First-principles data

1. Cr3Si4O12 (P1): r2SCAN+U+rVV10 shear elastic modulus 28 GPa, Young's modulus of elasticity 73 GPa
2. Mg2Au (Pnma), NSP calculation: r2SCAN meta-GGA shear elastic modulus 24.4 GPa, Young's modulus of elasticity 64.9 GPa
3. NiPt (Pmma): r2SCAN meta-GGA shear elastic modulus 85 GPa, Young's modulus of elasticity 226 GPa
4. HfVPt6 (Fm-3m): r2SCAN meta-GGA shear elastic modulus 110 GPa, Young's modulus of elasticity 288 GPa